Compound; System; Method; Remark; Stretched Co-Cl bond length in the TS geometry (bond breaking) [angstrom]; Magnitude of the imaginary frequency at the transition state in the rigid-slab approximation [cm-1]; net Bader charge of the adsorbate at the transition state [e]; Zero-point energy correction to the forward activation energy [eV]
the reaction Co(tmeda)Cl2* → Co(tmeda)Cl* + Cl* on Co/Si-terminated CoSi(100) precovered with 5.1 CH3 per nm²; 1.56 nm² cell, tmeda: tetramethylethylenediamine; rev-vdW-DF2; the barrier may be too high, as the path starts above the reactants' lowest state; 2.94; 89; -0.36; 0.04